Calculations on a substitutional Mn impurity at the Zn site in ZnO (charge 0, spin 5/2, about C3v symmetry, nucleus: Mn with 4 O at 2.03 to 2.04 Å, part of the defect and with the most spin) with HSE06 (remark: transition-metal guests' couplings missed their lab check; the orbital term is left out, and may be large) yield an isotropic part of the manganese-55 hyperfine interaction of -138 MHz and an axial hyperfine constant b(⁵⁵Mn) (A∥ = A_iso + 2b) of -0.05 MHz.